GGA-PBE predicts that Cd2HgZn2Te5 [Cm] has a ΔH_f of -0.39 eV atom⁻¹. GGA-PBE gives Al3In [I4/mmm] a mean density of states in a window of roughly ±0.4 eV centred on E_F of 0.420 states/eV per atom.